Calculated properties

## Cu1 La4 Pd1 Sn8 (Cm)
DFT (r2SCAN) results
cell volume per atom: 27 Å^3/atom

## CS2 (Cmce), at 3 GPa
rVV10 results
cell volume per atom: 21 Å^3/atom

## Ge2 Ni7 V1 (I4/mmm), pressure: 2 GPa
AM05 results
calculated band gap: 0.0 eV

## Ga1 Ru1 V1 (P6$_3$/mmc)
hybrid DFT (HSE06) results
bulk modulus B: 224 GPa

## Ca1 O6 Pd2 Sr1 (Amm2)
DFT-PBEsol results
calculated band gap: 0.6 eV

## Al5 Ga2 P7 (R3m), -1% strain applied along the [11-20] axis
hybrid DFT (HSE06) results
cell length a: 3.864 Å
lattice parameter c: 66.37 Å
density: 2.870 g cm⁻³
average nearest-neighbor distance: 2.359 Å
shortest bond length from P to its first coordination sphere: 2.357 Å
longest P bond length in the first coordination shell: 2.368 Å

## Al1 Fe1 Ni1 Ti1 (F-43m)
PET-OMat-S (machine-learned potential) results
cell volume per atom: 13 Å^3/atom

## Ca2Al2O5 (Immm)
DFT-PBEsol results
electron effective mass: 0.49 mₑ